Calculated properties

a wurtzite ZnO(0001) capacitor with shorted RhAl(110) electrodes (monodomain film of 8 cation layers, abrupt interfaces, RhAl in the CsCl structure strained to match it, layer 1 at the tail of the polarization vector) was studied in r2SCAN+rVV10 (remark: not checked against measurements; the electrode is strained by up to 6.0%), where its mean cation Bader charge in cation plane 7 equals 1.26 e and its mean cation Bader charge in cation plane 8 equals 1.02 e. a shorted capacitor of wurtzite Al0.86B0.14N (0001) between N-ended WN(0001) electrodes (8 cation planes thick, ordered alloy with zigzag chains of the rarer cation, NiAs-type WN strained to fit the film, abrupt single-domain model, planes counted from the interface that the polarization points away from) was studied in r2SCAN+rVV10 (remark: not checked against measurements; the electrode is strained by up to 5.5%; an electrode reconstructed), where its mean cation Bader charge in cation plane 7 equals 2.36 e and its mean cation Bader charge in cation plane 8 equals 2.39 e. Within r2SCAN+rVV10, a wurtzite Al0.75Y0.25N(0001) capacitor with Hf(0001) electrodes under short-circuit boundary conditions (8 cation layers, zigzag-chain ordered alloy, hcp Hf lattice-matched to the film, monodomain, layer 1 at the interface at the tail of P) (remark: not checked against measurements; the electrode is strained by up to 5.0%; an interface reacted) is found to have a mean cation Bader charge in cation plane 7 of 2.25 e and a mean cation Bader charge in cation plane 8 of 1.10 e. a zero-bias MIM junction of FE Hf0.5Zr0.5O2(001) (Pca2_1) with Ta(110) on both sides (8 cation planes thick, ordered alloy, bcc Ta strained to fit the film, abrupt single-domain model, polarization counted from cubic fluorite, polarized from bottom to top, with one O moved from the film's outermost layer into the electrode at the bottom interface, one per 79 Å², neutral cell, planes counted from the interface that the polarization points away from) was studied in r2SCAN+rVV10 (remark: not checked against measurements), where its mean cation Bader charge in cation plane 7 equals 2.66 e and its mean cation Bader charge in cation plane 8 equals 2.21 e. a shorted capacitor of tetragonal (P4mm) PbZr0.5Ti0.5O3 (001) between Ir-ended IrAl(001) electrodes (16 cation planes thick, ending in (Zr,Ti)O2 below and PbO above, ordered alloy, CsCl-type IrAl strained to fit the film, abrupt single-domain model, polarized toward the top interface, planes counted from the interface that the polarization points away from) was studied in r2SCAN+rVV10 (remark: not checked against measurements; the electrode is strained by up to 5.7%), where its mean cation Bader charge in cation plane 7 equals 2.45 e, its mean cation Bader charge in cation plane 8 equals 1.40 e, its mean cation Bader charge in cation plane 9 equals 2.45 e, its mean cation Bader charge in cation plane 10 equals 1.40 e, its mean cation Bader charge in cation plane 11 equals 2.45 e and its mean cation Bader charge in cation plane 12 equals 1.40 e. a Pca2_1 Hf0.5Zr0.5O2(001) ferroelectric capacitor with RuAl(110) top and bottom electrodes in short circuit (8 cation planes thick, ordered alloy, CsCl-type RuAl strained to fit the film, abrupt single-domain model, polarization counted from cubic fluorite, with 1 O added for each outermost cation at its top interface, polarized away from the top interface, planes counted from the interface that the polarization points away from) was studied in r2SCAN+rVV10 (remark: not checked against measurements; an electrode reconstructed), where its mean cation Bader charge in cation plane 7 equals 2.66 e and its mean cation Bader charge in cation plane 8 equals 2.34 e. Within r2SCAN+rVV10, a zero-bias MIM junction of FE Hf0.5Zr0.5O2(001) (Pca2_1) with W(110) on both sides (8 cation planes thick, ordered alloy, bcc W strained to fit the film, single domain, polarization counted from cubic fluorite, with Sn in place of all the outermost cations at its top interface, polarized toward the top interface, planes counted from the interface that the polarization points away from) (remark: not checked against measurements; an interface reacted) is found to have a mean cation Bader charge in cation plane 7 of 2.65 e and a mean cation Bader charge in cation plane 8 of 1.28 e. a wurtzite-phase Al0.86B0.14N(0001) layer between two molybdenum (111) contacts held at the same potential (8 cation planes thick, ordered alloy with zigzag chains of the rarer cation, bcc Mo strained to fit the film, abrupt single-domain model, planes counted from the interface that the polarization points away from) was studied in r2SCAN+rVV10 (remark: not checked against measurements), where its mean cation Bader charge in cation plane 7 equals 2.36 e and its mean cation Bader charge in cation plane 8 equals 2.03 e. Within r2SCAN+rVV10, a short-circuited MoN(0001)/ZnO(0001)/MoN(0001) capacitor with a wurtzite film and N-terminated electrodes (monodomain film of 8 cation layers, abrupt interfaces, MoN in the NiAs structure strained to match it, layer 1 at the tail of the polarization vector) (remark: not checked against measurements; an electrode reconstructed) is found to have a mean cation Bader charge in cation plane 7 of 1.27 e and a mean cation Bader charge in cation plane 8 of 1.29 e.